Calculated properties

Formula	Case	Functional	Remark	Result
second transition state in the aqueous oxidation of the Si-Sb bond of Si(OH)3-SbH2 (a cluster model of antimony-doped silicon) by HO2⁻	3 further explicit waters, etchant at 1 mol/L, multistep oxidation; at this point: Sb-O forms, Si-Sb breaks, O-O breaks and H transfer	ωB97M-V/SMD//B3LYP-D4	-	Si-Sb Wiberg bond order (bond to the leaving group) 0.51; net atomic charge of the silicon centre from intrinsic atomic orbitals 1.69 e; IAO charge on the leaving Sb -0.18 e
SiO₂(101) (α-cristobalite, 4.9 single silanols/nm²)	band of the bend of OH bonded to Si (mixed with the rock of CH3 bonded to Si; Si-O stretch of OH bonded to Si; 2 modes per cell) at the reacting site after the step O-H* + SiMe3(NMe2) → O-SiMe3* + HNMe2, 1.6 nm² cell	rev-vdW-DF2	such values missed their lab check in r2SCAN+rVV10; the product may have lower forms	intensity-weighted band center in the harmonic approximation 876 1/cm
amorphous In-Ga-Zn-O (In:Ga:Zn = 1:4:1)	Ga atom (neighbours O at 1.80, 1.84, 1.88 and 1.90 Å; nearest metal Ga at 2.87 Å; 1.88 Å from the defect) at an O vacancy (charge +2; the missing O was bonded to 2 Ga and 1 Zn; nearest metals Ga at 1.9 Å, Zn at 2.1 Å, Ga at 2.6 Å, Ga at 3.4 Å and Ga at 3.4 Å)	HSE06 ΔSCF on r2SCAN geometries	not checked against measurements; a learned potential made the glass; includes a lasting rearrangement of the glass; without the cell's charged background, about 0.2 eV higher per unit of positive charge	XPS chemical shift ΔE_b of the Ga 2p level relative to its mean in the defect-free film 0.40 eV
an extra Y atom in silicon-rich hydrogenated amorphous silicon nitride (SiN:H) with 13% H	charge +3, mean over cells' lowest sites	r²SCAN	this method missed its lab check; the glass is a bond-switching model	distance between Y and the closest atom 2.32 angstrom
Ge dangling bond (backed by three Si) with added OH near the interface of SiO2 on relaxed Si0.75Ge0.25(001)	0.6 Å into the Si0.75Ge0.25 from interface 2	HSE06	one site in one model; the site was built around H, so may be tight; a lower structure may be missing; the passivant doesn't stay bonded at the defect; the defect moves or rebonds away from this site; its rebonding leaves an atom further out short of a bond; its depth differs with its charge; not checked against measurements	binding energy of OH at the defect relative to a free OH radical (positive if bound), same charge -1 before and after 2.16 eV
c-Ge (Fd-3m) containing 1.4×10²¹ Ti atoms per cm³ on lattice sites (3.12 at.%)	periodic array of neutral dopants, at the undoped r2SCAN lattice, no spin-orbit coupling, conduction band edge taken at L	LAK on r2SCAN geometries	not checked against measurements	number of itinerant carriers in the host bands per dopant 0.00
Zr(N(CH3)2)4 adsorbed on Al-terminated D023-ZrAl3(110)	-	rev-vdW-DF2	this method missed its lab check	adsorbate binding energy (negative = attractive) -2.56 eV; formation energy relative to Zr(s), CH₄(g), NH₃(g) and H₂(g) 3.31 eV
W diffusion along the Σ13 (31-40)[0001] symmetric tilt grain boundary in hcp Ru	-	RPBE	the same calculation in r2SCAN missed its lab check	[0001] diffusion activation energy, migration plus any defect formation 2.83 eV; [57̄20] diffusion activation energy, migration plus any defect formation 2.90 eV